aluminium nitride (AlN), C on the N site adjacent to Zr on the Al site (CN–ZrAl), charge +1, spin 1/2, about C3v symmetry, nucleus: Al with 4 N at 1.88 to 1.96 Å, 7.04 Å from the atom with the most spin by PBEsol on HSE06 geometries → ²⁷Al quadrupolar coupling constant 5.26 MHz, Voronoi spin population of the atom 0.002 electrons
α-aluminum(III) oxide, Ni in an interstitial position (Ni$_{i}$), charge +3, spin 1/2, about Ci symmetry, nucleus: Al with 6 O at 1.80 to 2.12 Å, 2.85 Å from the atom with the most spin, mean of 2 alike by r2SCAN on HSE06 geometries → ²⁷Al quadrupolar coupling constant 2.92 MHz, Voronoi spin population of the atom -0.001 electrons